Calculated properties

Crystal, Space group, Case, Theory, Remark, Lattice thermal conductivity at 200 K [W/(m K)], Lattice thermal conductivity at 400 K [W/(m K)], Lattice thermal conductivity at 600 K [W/(m K)]
4H-SiC, -, "Zr at the C position (Zr_C), 4H structure, Zr displaced from the quasi-cubic C site on relaxation, defect charge +1, 1 unpaired spin, no electron-phonon scattering, defect density 1e20 cm^-3, orientationally averaged", HSE06 (partly with r²SCAN force constants) + T-matrix and Boltzmann transport, "the same calculation in r2SCAN missed its lab check on dopants that give free carriers; the defect's scattering is probably a little low; leaves out scattering by the defect's spin or reorientation; from a small supercell, whose images affect the defect strongly", 226, 106, 74.8
wurtzite AlN, P63mc, "Cl on N's site, neutral, Cl relaxed off the site, 1e20 defects/cm³, averaged over directions", r²SCAN + T-matrix and Boltzmann transport, this method missed its lab check; the change in the bonds probably reaches beyond the atoms calculated, 129, 80.1, 61.4
cubic diamond (C), -, "substitutional N (N_C), neutral charge state, 1 unpaired electron, defect concentration 1 × 10²⁰ cm⁻³", PBEsol (partly with r²SCAN force constants) + T-matrix and Boltzmann transport, "the same calculation in r2SCAN missed its lab check; leaves out scattering by the defect's spin or reorientation; from a small supercell, whose images affect the defect strongly", 2370, 835, 612
zinc-blende GaAs, "F-43m, No. 216", "Ge at the As position (Ge_As), [defect] = 1×10²⁰ cm⁻³, q = -1, ignoring scattering from mobile carriers", PBEsol (partly with r²SCAN force constants) + T-matrix and Boltzmann transport, the same calculation in r2SCAN missed its lab check on dopants that give free carriers; the defect's scattering is probably a little low; the change in the bonds probably reaches beyond the atoms calculated, 52.7, 24.1, 15.1
corundum-type Ga2O3, -, "Sb at the Ga position (Sb_Ga), neutral defects, 1 × 10²⁰ cm⁻³, directionally averaged", PBEsol (partly with r²SCAN force constants) + T-matrix and Boltzmann transport, the same calculation in r2SCAN missed its lab check, 20.5, 9.71, 6.57
ZnInGaO4, "R3m, No. 160", "Ti at the In position (Ti_In), ordered host, defect charge +1, defect density 1E20/cm³, carrier scattering of phonons omitted, direction-averaged", PBEsol (partly with r²SCAN force constants) + T-matrix and Boltzmann transport, "the same calculation in r2SCAN missed its lab check on dopants that give free carriers; the defect's scattering is probably a little low; the change in the bonds probably reaches beyond the atoms calculated; the real, disordered material conducts heat much less well", 34.2, 14.8, 9.44